Computed values

Compound  Symmetry  Case  Method  Remark  Ionization potential (IP) [eV]
BaBiO₄B  No. 62  (101) slab, outermost layer 2 O, subsurface O, from the bulk band edges  r2SCAN meta-GGA  -  5.99
YMgInTe3  Cmcm  (010) surface, ending in In over 2 Te, from the bulk band edges  r²SCAN+rVV10  -  4.59
spinel Fe₂MgO₄  -  (110) slab, outermost layer half a plane of O, subsurface half a plane of Fe, half a plane of O and MgFeO₂, from the bulk band edges  HSE06 hybrid DFT  -  7.12
C₁₀H₈CoN₆O₄S₂  No. 2  (011) slab, outermost layer half a plane of S, subsurface half a plane of CN, half a plane of Co, half a plane of CN, half a plane of S and HO, from the bulk band edges  r²SCAN+rVV10  -  5.49
U₂Rb₂O₇  No. 14  (100) slab, outermost layer Rb, subsurface O, from the bulk band edges  HSE06 hybrid DFT  -  4.04
C₉H₇AgBF₄N₇  No. 11  (100) slab, outermost layer 2 H, subsurface 2 H, 2 C (out of C₄N₂), 2 C, 2 C, 3 N, 2 H, C₂N₂ (out of C₄N₂), F and F, from the bulk band edges  r²SCAN+rVV10  -  4.63
SnCdAg₂SeS₃  No. 8  (111) slab, outermost layer Ag, subsurface S, from the bulk band edges  r²SCAN+rVV10  -  5.78
CaAgSb  P63mc  (10-10) surface, ending in half a plane of Ca over AgSb, from the bulk band edges  HSE06 hybrid DFT  -  2.06
MgCaSi  No. 62  (100) slab, outermost layer Ca, subsurface Mg, from the bulk band edges  HSE06 hybrid DFT  -  2.09
HfSe₃  No. 63  (130) slab, outermost layer Se, subsurface Se (out of HfSe), Hf (out of HfSe), Se and Se, from the bulk band edges  r²SCAN+rVV10  -  5.24
AgBiFe₂O₈  No. 1  (111) slab, outermost layer O, subsurface O and FeO, from the bulk band edges  HSE06 hybrid DFT  -  6.66
metavariscite AlPO₄·2H₂O  -  (101̄) slab, outermost layer H (out of OH), subsurface O (out of AlPO₃H), H, O (out of OH), H (out of OH), O, AlPO₂H (out of AlPO₃H), OH, O (out of OH) and AlPO₃H, from the bulk band edges  r2SCAN meta-GGA  -  7.54
GaRh₂Nb₂Sb  No. 122  (001) slab, outermost layer half a plane of Rh, subsurface Nb₂GaSb, from the bulk band edges  HSE06 hybrid DFT  -  4.50
VMgY₂O₆  No. 14  (111) slab, outermost layer 3 O, subsurface O, from the bulk band edges  r²SCAN+U  -  5.35
Na3HoCl6  P21/c  (10-1) surface, ending in Cl over Cl and Cl, from the bulk band edges  HSE06 hybrid DFT  4f levels left out  8.79
SrFePO₄F₂  No. 14  (010) slab, outermost layer O, subsurface Sr, from the bulk band edges  HSE06 hybrid DFT  -  7.03
olivine-type Ca₂SiS₄  -  (010) slab, outermost layer half a plane of Ca, subsurface S, from the bulk band edges  HSE06 hybrid DFT  -  5.77
β-AlF₃  -  (001) slab, outermost layer half a plane of F, subsurface F and Al, from the bulk band edges  r2SCAN meta-GGA  -  12.08
thortveitite-type Sc₂Ge₂O₇  -  (010) slab, outermost layer Sc, subsurface 2 O, from the bulk band edges  r2SCAN meta-GGA  -  7.36
YPS  No. 62  (001) slab, outermost layer S, subsurface S and Y, from the bulk band edges  r2SCAN meta-GGA  -  5.63
Bi₂SrO₄  No. 12  (601̄) slab, outermost layer Bi, subsurface O (out of 4 O), half a plane of O, Bi, Sr, Bi, half a plane of O, 3 O (out of 4 O), Bi and Sr, from the bulk band edges  r²SCAN+rVV10  -  5.10
BiAsN  No. 8  (001) slab, outermost layer N, subsurface N, Bi and As, from the bulk band edges  r²SCAN+rVV10  -  3.68
double perovskite MoMgBa₂O₆  -  (100) slab, outermost layer MgMoO₄, subsurface O, from the bulk band edges  HSE06 hybrid DFT  -  7.31
CaSrTe₂  No. 166  (101̄4) slab, outermost layer CaSrTe2, subsurface CaSrTe2, from the bulk band edges  r²SCAN+rVV10  -  4.74